First-principles data

## W2AlC (P6_3/mmc)
GGA-PBEsol results
volume: 13.1 Å³/atom

## ordered W0.875Mo0.125 (P-4m2), -1.5% uniaxial strain parallel to [110]
GGA-PBEsol results
volume: 15.8 Å³/atom

## ordered LiTa0.5Nb0.5O3 (R3), +1.6% (0001) biaxial strain
PET-MAD-S 1.6 (machine-learned potential) results
volume: 10.7 Å³/atom

## PtNiSi2 (P4mm)
DFT-LDA results
volume: 12.8 Å³/atom